Calculated properties

Zr2SiPTe2 in P-4m2 was studied in rVV10, where its incompressibility equals 49 GPa.

Within DFT-PBEsol, CaCuAl in P4/nmm is found to have an incompressibility of 52 GPa.

Within DFT-r2SCAN, In3Al2As5 in I-4m2 is found to have an incompressibility of 65 GPa.

TiCoSi in P4/nmm was studied in DFT (LDA), where its incompressibility equals 195 GPa.